underdense amorphous InGaZnO$_4$ of density 5.53 g/cm³, O atom (bonded to 2 In and 1 Zn; 3.07 Å from the defect) at an O vacancy (charge 0; the missing O was bonded to 3 In and 1 Ga; nearest metals In at 1.7 Å, Ga at 1.8 Å, In at 2.4 Å, In at 2.6 Å and Zn at 3.3 Å); LAK on r2SCAN geometries (remark: such values missed their lab check; a learned potential made the glass); quadrupole coupling C_Q of ¹⁷O 4.07 MHz